DFT results

According to DFT (PBEsol), tetragonal CsLiHgSe₂ (I4̄m2) (remark: without LO-TO splitting) has a highest zone-center phonon frequency of 278 cm-1.
According to DFT (PBEsol), rhombohedral InGa₆P₅As₂ (R3m) (ε_[112̄0] = -2.25%, uniaxial) (remark: without LO-TO splitting) has a highest zone-center phonon frequency of 377 cm-1.